Computed values

| Compound | Space group | Functional | Remark | Result |
|---|---|---|---|---|
| Ti2Pd2GeSi | R3m | PBEsol | - | hole effective mass (harmonic mean over directions) 0.897 m₀; G_H 58.59 GPa; Young's modulus E in the Hill approximation 156.0 GPa; C11 247.8 GPa; C12 115.4 GPa |
| Cs4TlCl5 | I4 | PBEsol | doubtful | hole effective mass (harmonic mean over directions) 2.020 m₀ |
| Mg3InAlS6 | R3m | r2SCAN+D3(BJ) | - | hole effective mass (harmonic mean over directions) 0.829 m₀ |
| InSiCN | P3m1 | r2SCAN | - | hole effective mass (harmonic mean over directions) 0.537 m₀ |
| PbHg2ZnTe4 | P-4m2 | r2SCAN+rVV10+SOC | doubtful: the gap is so narrow that the bands may be inverted | hole effective mass (harmonic mean over directions) 0.660 m₀ |
| RbRhS2 | R-3m | r2SCAN | - | hole effective mass (harmonic mean over directions) 1.160 m₀ |
| Sn2Ge3SSe4 | R3m | r2SCAN | doubtful: it relaxed to a cell whose proportions differ from the given one's by over 8% | hole effective mass (harmonic mean over directions) 0.395 m₀ |
| Mg2SeTe | R-3m | rMS-RPBEl | - | hole effective mass (harmonic mean over directions) 0.332 m₀; energy relative to the P3m1 phase 58.92 meV/atom |
| Al4BiAsSb2 | R3m | r2SCAN | - | hole effective mass (harmonic mean over directions) 0.156 m₀ |
| Al4AsSb3 | P3m1 | r2SCAN | - | hole effective mass (harmonic mean over directions) 0.253 m₀ |
| ScAlF6 | Fm-3m | TM | doubtful | hole effective mass (harmonic mean over directions) 2.968 m₀ |
| FrCs3Br4Cl4 | Amm2 | PBEsol | doubtful | hole effective mass (harmonic mean over directions) 2.030 m₀ |
| Ga2AlB2Sb5 | Cm | MS-PBEl | doubtful: the gap is so narrow that the bands may be inverted | hole effective mass (harmonic mean over directions) 0.247 m₀ |
| Ca6SeTeS4 | C2 | PBEsol | - | hole effective mass (harmonic mean over directions) 0.452 m₀; G_H 36.52 GPa; Young's modulus E in the Hill approximation 89.62 GPa; highest Γ-point phonon frequency of the simulation cell 271.7 cm⁻¹; enthalpy of mixing ΔH_mix from the C2/m end members Ca6SeTe5 and Ca6SeS5 30.56 meV/atom; ν (Hill average) 0.227 |
| MgZrIrIn | F-43m | r2SCAN | - | hole effective mass (harmonic mean over directions) 0.544 m₀ |
| Ca2GaSbO6 | I4/m | r2SCAN+D3(BJ) | doubtful | hole effective mass (harmonic mean over directions) 1.705 m₀ |